DFT results

Q: What does r²SCAN+rVV10 give for tetragonal Ta5Sn3 in I4/mcm (remark: doubtful: it includes the strain energy of another functional's geometry)?
A: The formation energy is -0.02 eV per atom.

Q: What does r²SCAN give for tetragonal PtZn8 in I4/mmm?
A: The density of states within about 0.2 eV of the Fermi level is 0.240 states/eV per atom.

Q: What does WC give for rock-salt ZnO in Fm-3m?
A: The calculated band gap is 0.86 eV.
Measurements on ZnO (phase not stated) find a band gap of 3.37 eV (intrinsic ZnO).

Task: estimate the MACE-MPA-0 (machine-learned potential) result for orthorhombic Hf2ZrSiO8 in Cmm2.
Answer: formation energy -3.32 eV per atom

Q: What does HSE06 give for tetragonal CsKTl2Se4 in I4?
A: The density is 5.659 g/cm³, the mean distance to the nearest neighbour is 2.904 Å, the lattice constant a is 8.523 Å and the lattice constant c is 21.73 Å.

Q: What does r²SCAN give for rhombohedral SbInF6 in R-3 (biaxially strained by -2.25% in the (0001) plane) (remark: doubtful)?
A: The hole mass (harmonic mean over directions) is 1.772 m_e.

Q: What does PBEsol give for Hf5Pt4Au in P4/mmm (on the lattice of Ti5Pt4Au)?
A: The density of states within about 0.2 eV of the Fermi level is 0.664 states/eV per atom, the shear modulus (Hill average) is 117.3 GPa, the Young's modulus (Hill average) is 315.0 GPa, the elastic constant C11 is 459.1 GPa, the elastic constant C12 is 216.9 GPa and the elastic constant C13 is 290.9 GPa.

Task: estimate the HSE06 result for trigonal Cd2NiO3 in P-3m1.
Answer: largest spin moment on one atom 1.706 μB

Q: What does HISS give for orthorhombic Pd5Ag2Cu2Sn3 in Imm2 (ε = +2.4% along [001], all other strain components zero)?
A: The density of states within about 0.4 eV of the Fermi level is 0.274 states/eV per atom.

Task: estimate the TPSS result for Sc3CoPt2 in P4/mmm.
Answer: density of states within about 0.2 eV of the Fermi level 0.510 states/eV per atom, spin polarisation near the Fermi level 5.61 % and largest spin moment on one atom 1.123 μB

Q: What does r²SCAN give for a 2D slab of B2NP?
A: The lowest optical phonon at the zone centre (negative if imaginary) is 210.8 cm⁻¹.

Q: What does PBEsol+DMFT give for monoclinic Rb4CuAu3O8 in Cm (at a pressure of 1.5 GPa)?
A: The largest lasting moment of a d shell in the paramagnet is 0.000 μB and the largest instantaneous moment of a d shell is 0.827 μB.

Q: What does PBEsol give for tetragonal HfW2N in P4/nmm?
A: The formation energy is -0.88 eV per atom.

Q: What does WC give for Sr6CTeCl6 in P4/mmm?
A: The elastic constant C44 is 10.62 GPa, the Poisson's ratio (Hill average) is 0.272, the longitudinal speed of sound in a polycrystal is 4.203 km/s, the transverse speed of sound in a polycrystal is 2.354 km/s and the elastic Debye temperature is 249.7 K.

Q: What does LDA give for rhombohedral CrHgO2 in R-3m (++−− spin pattern)?
A: The density of states within about 0.4 eV of the Fermi level is 0.704 states/eV per atom, the largest spin moment on one atom is 2.073 μB and the energy relative to the parallel start is 79.01 meV per Cr atom.

Task: estimate the r²SCAN+D3(BJ) result for rhombohedral COS (carbonyl sulfide) in R3m (biaxially strained by -1% in the (10-10) plane).
Answer: calculated smallest direct gap 5.236 eV

Q: What does HSE06 give for orthorhombic Mg2HgSnSe4 in Pmm2 (remark: doubtful: it includes the strain energy of another functional's geometry)?
A: The formation energy is -0.78 eV per atom.

Task: estimate the r²SCAN result for tetragonal Ti2NbAl5 in I4/mmm.
Answer: volume 15.8 Å³ per atom

Task: estimate the PBEsol result for tetragonal Mn5Ir4 in I4/mmm (at a pressure of 6 GPa) (remark: not the ground state; doubtful: the run may have ended in a false, metastable or unconverged electronic or spin state).
Answer: density of states within about 0.2 eV of the Fermi level 1.204 states/eV per atom, spin polarisation near the Fermi level 6.67 % and largest spin moment on one atom 2.102 μB

Q: What does r²SCAN give for hexagonal KBaMo6S6 in P-6?
A: The formation energy is -1.03 eV per atom.

Task: estimate the PET-OMat-S (machine-learned potential) result for tetragonal Sc5Ag4Cd in P4/mmm.
Answer: shear modulus (Hill average) 26.45 GPa, Young's modulus (Hill average) 70.92 GPa, elastic constant C11 92.00 GPa, elastic constant C12 65.76 GPa, elastic constant C13 65.49 GPa and elastic constant C33 89.55 GPa

Q: What does MACE-MPA-0 (machine-learned potential) give for trigonal Zr2Ni12Si7 in P-3?
A: The formation energy is -0.66 eV per atom.

Q: What does vdW-DF2 give for cubic TaMoW2 in Fm-3m?
A: The volume is 17.5 Å³ per atom.

Q: What does SCAN0 give for orthorhombic CsMg3CdP3 in Pmm2 (with the lattice vectors of CsMg3CdAs3)?
A: The calculated smallest direct gap is 2.905 eV.

Q: What does PBEsol give for LiPt4Ni2Pd2 in Imm2?
A: The density of states within about 0.2 eV of the Fermi level is 1.282 states/eV per atom, the spin polarisation near the Fermi level is -18.77 % and the largest spin moment on one atom is 0.502 μB.

Task: estimate the SCAN+rVV10 result for orthorhombic MnFeGe in Pmmn.
Answer: net magnetic moment 1.75 μB per atom

Task: estimate the rSCAN result for orthorhombic ScBN2 in Aem2.
Answer: density of states within about 0.2 eV of the Fermi level 0.030 states/eV per atom

Q: What does optB88-vdW give for orthorhombic Mg2MoO5 in Cmcm (at a pressure of 15 GPa)?
A: The calculated band gap is 1.65 eV.

Q: What does WC give for trigonal Ni5AgIn9 in P31m?
A: The calculated band gap is 0.00 eV.

Q: What does HSE06 give for orthorhombic Hf3PO in Cmcm?
A: The volume is 15.4 Å³ per atom.

Q: What does PBEsol give for trigonal SnNi3Au3In3 in P3m1?
A: The volume is 18.7 Å³ per atom.

Q: What does PBEsol give for trigonal In3Al3P5Sb in P3m1?
A: The density of states within about 0.4 eV of the Fermi level is 0.101 states/eV per atom.